Task: estimate the r2SCAN result for cubic dicalcium stannide.
Answer: Pugh ratio (K/G) 1.43, longitudinal wave velocity 4.57 km/s, transverse sound velocity 2.75 km/s, vm 3.04 km/s, θ_Debye 275 K and minimum lattice thermal conductivity κ_min 0.52 W/m-K

Q: What does r²SCAN shifted to the HSE06 gap give for Zr₂NiRuBi₂ (I4̄2d)?
A: The calculated absorption onset relative to the band gap is 0.70 eV, the direct absorption edge (α = 10 μm⁻¹) is 1.70 eV, the absorption coefficient at 589 nm from direct transitions is 30 per μm and the theoretical maximum power conversion efficiency of a 0.5 μm thick solar cell from direct absorption is 13.5 %.

Task: estimate the r2SCAN result for SrCa₅Zn₄ (P4/mmm).
Answer: Im ε_inter at ħω = 3 eV 4.4 and Im ε_inter at ħω = 5 eV 3.1

Q: What does r²SCAN+rVV10 give for Tl₃PaV₂Se₆ (C2/m)?
A: The n(Tl 6s) per atom summed over filled states is 1.8, the normalized first moment of the occupied Tl 6s projected density of states about the VBM is -5.26 eV, the n(Tl 6p) per atom summed over filled states is 1.0, the n(Pa 6d) per atom summed over filled states is 2.8, the n(Pa 5f) per atom summed over filled states is 1.7 and the normalized first moment of the occupied Pa 5f projected density of states about the VBM is -1.55 eV.